DFT results

- ordered Ge₀.₅Si₂.₅C in Pmm2, #25, uniaxial strain ∥ [100]: +3.6%: DFT-LDA (remark: without LO-TO splitting) highest-frequency Γ mode without LO–TO splitting 657 cm-1
- CsTlIn₂I₄ in P2/m, #10: GGA-PBEsol (remark: without LO-TO splitting) highest-frequency Γ mode without LO–TO splitting 82 cm-1
- gamma-CuI in F-43m, #216, at 1 GPa: GGA-PBEsol bulk modulus B0 55 GPa; vs observed: CuI (F-43m) at ambient pressure: bulk modulus = 35.5 GPa
- Ni₂Al in P-62m, #189: GGA-PBEsol ρ(300 K) 8 μΩ-cm
- PdSbSe in Pmn21: GGA-PBEsol DOS near EF (about ±0.2 eV) 0.497 states/eV per atom, Voigt–Reuss–Hill shear modulus 29.04 GPa, polycrystalline Young's modulus (Hill) 79.41 GPa, direction-averaged ωp 4.296 eV, direction-averaged ρλ 15.44 10⁻¹⁶ Ω m², Poisson's ratio from the Hill-averaged bulk and shear moduli 0.367
- Y2ScInN4 in P4/mmm: DFT-LDA ΔHf -1.8 eV atom⁻¹
- YScSi in P4/nmm, #129: r²SCAN DOS near EF (about ±0.2 eV) 0.766 states/eV per atom, direction-averaged ωp 2.337 eV, ωp (basal plane) 2.259 eV, Drude plasma energy ħω_p along the c axis 2.486 eV, direction-averaged ρλ 26.63 10⁻¹⁶ Ω m², (ρλ)_ab 28.21 10⁻¹⁶ Ω m²
- ZnGaPS in R3m: PET-OMAD-S (machine-learned potential) mean atomic volume 20 A^3/atom
- RbSnScF6 in P1: r²SCAN (remark: doubtful) lowest q = 0 optical phonon frequency ν_opt (minus sign if imaginary) 54.20 cm-1, mean clamped-ion dielectric constant 2.454, n_avg (long-wavelength limit, mean over directions) 1.567
- HfNiBi in F-43m, #216, -1.5% equibiaxial strain in (110): HSE calculated E_gap 0.0 eV
- Rh₂Ge in P-62m, #189, in the Pd₂Ge lattice: OFR2 DOS near EF (about ±0.2 eV) 1.158 states/eV per atom
- Ti₂Ag in I4/mmm, #139, uniaxial strain ∥ [001]: -0.5%: r²SCAN (remark: without LO-TO splitting) highest-frequency Γ mode without LO–TO splitting 296 cm-1